First-principles data

Compound  Symmetry  Functional  Result
La2O5Sn  P21/c, monoclinic  r2SCAN meta-GGA  formation energy -3.0 eV/atom
KS6Ta3  P-62m, hexagonal  DFT (PBEsol)  density 5.52 g/cm³; energy above competing phases -30 meV/atom; states at Fermi level 0.45 per eV per atom